First-principles data

Within rev-vdW-DF2//r2SCAN+rVV10, a-SiO2 (free OH termination) + 1.4 HF(ads)/nm² in a rearranged geometry (1.45 nm² supercell) (remark: a rebuilt layer, which a real surface needn't reach; one patch of a glass that a learned potential made) is found to have a vacuum potential energy step change from the unmodified surface, relative to the deep-slab potential of 0.07 eV. The recoil ejection of N from the surface of GaN(0001) with 0.75 ML F (three per four top-layer Ga atoms) (N atom 2.34 Å below the topmost atom, with 4 N-Ga bonds to the surface, recoil along the outward surface normal, 1.05 nm² cell, 0 K) was studied in PBEsol on r2SCAN geometries (remark: not checked against measurements), where its frozen-geometry removal energy E_rem of neutral N equals 9.02 eV.